With r²SCAN, we obtain for monoclinic KAgTl2O2 (Cm, #8) (lattice parameters set to KNaTl2O2 values) a frequency of the lowest Γ-point optical mode (negative values denote imaginary frequencies) of 45.98 cm-1, a direction-averaged optical dielectric constant of 6.378 and a zero-frequency electronic refractive index (directional average) of 2.525. With r²SCAN, we obtain for cubic CaF2 (uniaxially strained by -1.5% along [110]) a frequency of the lowest Γ-point optical mode (negative values denote imaginary frequencies) of 255.1 cm-1, a mean phonon thermal conductivity κph at a temperature of 300 K of 11.20 W/m-K and a mean κ_lat of the monoisotopic crystal at T = 300 K of 11.27 W/m-K. Experimentally, unstrained CaF2 (cubic, Fm-3m) has a thermal conductivity of 10 W/(m K). With r²SCAN, we obtain for trigonal Mg2HgZn5Se8 (P3m1, #156) (uniaxially strained by +1.5% along [11-20]) a frequency of the lowest Γ-point optical mode (negative values denote imaginary frequencies) of 17.47 cm-1. Calculations on tetragonal LaRuIrB2 (I-4m2, #119) with PBEsol yield a frequency of the lowest Γ-point optical mode (negative values denote imaginary frequencies) of 91.74 cm-1, a phonon-limited basal-plane resistivity at 300 K of 21.86 micro-ohm cm, a ρph(300 K) along c of 25.81 micro-ohm cm, a total EPC strength λ of 0.203 and an electron MFP at 300 K of 13.99 nm.